Computed values

crystal  system  theory  r_min(Ru–O), charge state q = +1 [Å]  Ru displacement from the ideal lattice site, charge state +1 [Å]  r_min(Ru–O), charge state q = 0 [Å]  Ru displacement from the ideal lattice site, charge state 0 [Å]  r_min(Ru–O), charge state q = -1 [Å]  Ru displacement from the ideal lattice site, charge state -1 [Å]
sinoite (Si2ON2)  Ru_Si  hybrid DFT (HSE06)  1.79  0.17  1.81  0.23  1.92  0.32